compound; space group; system; method; E_vac − E_F [eV]
Zr3GeSi; Cmmm; (0 2 1) facet; DFT (r2SCAN); 4.07
BaCu4As2; R-3m; (0001) facet; r²SCAN+rVV10; 2.14